{"compound": "Nb5Si3", "space_group": "Fmmm", "system": "Zn substituting for Nb (site 3 of 3), 1 in 20", "method": "optB86b-vdW", "remark": "doubtful: it includes the strain energy of another functional's geometry", "substitution energy [eV]": 1.96}
{"compound": "AuNiPd2", "space_group": "#123", "system": "Li_Au, 1 in 8", "method": "PBEsol", "substitution energy [eV]": -0.92}
{"compound": "SbS2", "space_group": "C2/m", "system": "Sn substituting for Sb (site 2 of 2), 1 in 12", "method": "HSE06+D3(BJ)", "remark": "doubtful: it includes the strain energy of another functional's geometry", "substitution energy [eV]": 0.31}
{"compound": "ZnGeO3", "space_group": "#62", "system": "Fe_Zn, 1 in 8", "method": "r2SCAN", "substitution energy [eV]": 0.82}
{"compound": "ZnRhRuV", "space_group": "#216", "system": "Ti_V, 1 in 8", "method": "LDA", "remark": "doubtful: it includes the strain energy of another functional's geometry", "substitution energy [eV]": -1.07}
{"compound": "Al2GaCu9", "space_group": "#123", "system": "Pb_Al, 1 in 8", "method": "r²SCAN+SOC", "remark": "doubtful: it includes the strain energy of another functional's geometry", "substitution energy [eV]": 2.29}
{"compound": "In2ZnZr3", "space_group": "#123", "system": "Ag_In, 1 in 18", "method": "PBEsol", "substitution energy [eV]": 0.51}
{"compound": "chalcopyrite ZnSnP2", "space_group": "I-42d", "system": "Na substituting for Sn, 1 in 8", "method": "r2SCAN", "substitution energy [eV]": 1.94}
{"compound": "Sn2ZrHf2Se10", "space_group": "#2", "system": "Br_Se (next to 1 Hf and 2 Sn), 1 in 20", "method": "r²SCAN+D3(BJ)-ATM", "remark": "doubtful: it includes the strain energy of another functional's geometry", "substitution energy [eV]": -0.93}
{"compound": "Zr4C3O", "space_group": "Cmmm", "system": "P substituting for O, 1 in 4", "method": "HSE06", "remark": "doubtful: it includes the strain energy of another functional's geometry", "substitution energy [eV]": 4.00}
{"compound": "Ni3Mg2O8", "space_group": "#12", "system": "S_O (next to 1 Mg and 2 Ni), 1 in 16", "method": "r²SCAN+rVV10", "remark": "doubtful", "substitution energy [eV]": 1.70}
{"compound": "Nb2ZrMgO8", "space_group": "#3", "system": "Y_Zr, 1 in 4", "method": "HSE06", "substitution energy [eV]": 2.95}